DFT results

1. a parallel bilayer of MgBr2 with its upper layer shifted 1/6 of the cell's long diagonal from AbC CaB stacking, sites lettered from the bottom, anions in capitals, AbC AbC is at 1/3: r²SCAN+rVV10 (remark: not checked against measurements) relative energy with respect to AbC AbC stacking 32.63 meV per unit cell, vdW gap d_vdW (atomic plane to atomic plane) 3.638 angstrom
2. aqueous Si-N acid hydrolysis of SiF3-NHSiF3 (SiN cluster model) with H3O⁺, with 3 extra explicit water molecules and 1 M etchant, via an associative route: LC-ωPBE-D3(BJ)/SMD//B3LYP-D4 (remark: this method missed its lab check; probably too high, as the hydronium must stay beside the bond) G(reactant complex) − G(separated reactants) at 25 °C 32.8 kJ mol⁻¹, Gibbs free energy change at 25 °C from the separated reactants to transition state 1 (Si-O bond-forming step) 44.6 kJ mol⁻¹, G_rel of the 1st intermediate (adduct, T = 25 °C, referenced to separated reactants) 33.4 kJ mol⁻¹, ΔG of the second intermediate vs. separated reactants (adduct, 25 °C) 37.5 kJ mol⁻¹, ΔG(separated reactants → H-transfer TS3) at 25 °C 45.6 kJ mol⁻¹, Gibbs free energy change for forming the third intermediate (adduct) from the isolated reactants at 25 °C 21.9 kJ mol⁻¹
3. an α-In2Se3-type monolayer of GaInS2Se (S-Ga-Se-In-S from the bottom), the polar form is the one with its fourfold metal below, in the reversed form with its fourfold metal above, on the polar form's lattice: r2SCAN meta-GGA (remark: not checked against measurements) E_VBM − E_vac (top side) -5.567 eV, conduction band minimum relative to the top vacuum level -4.187 eV
4. brookite TiO2(010) (Pbca, free-standing slab, 6 cation layers), orientation given for a 9.2 × 5.4 × 5.1 Å bulk cell, each surface carrying 2 adsorbed HF per 47 Å²: r²SCAN on r²SCAN+rVV10 geometries (remark: not checked against measurements; these methods wrongly put other TiO2 phases below rutile) energy relative to bulk rutile (P42/mnm) and isolated HF at 0 K -27.3 meV per cation, ΔE_bulk of the parent crystal vs. rutile (P42/mnm) -28.7 meV per cation